Q: What does DFT (r2SCAN) give for a CoRh(100) slab (space group Pmmn) (6.5 Å thick film) (remark: doubtful)?
A: The electron work function is 4.4 eV.

Q: What does DFT (PBE) give for a MoWC(100) slab (space group I-4m2) (4.3 Å thick film)?
A: The electron work function is 4.1 eV.